Calculated properties

At the r²SCAN level, interstitial boron diffusion in TiSi₂ [Cmcm] (on the way B takes a site of Si and pushes that atom out, at the highest saddle for diffusion along [001], B next to 2 Ti and 4 Si) shows a closest B-Ti contact of 1.99 Å, a closest B-Si contact of 2.11 Å, a distance from B to the nearest ideal Ti lattice site of 1.66 Å and a boron hopping distance of 1.15 Å.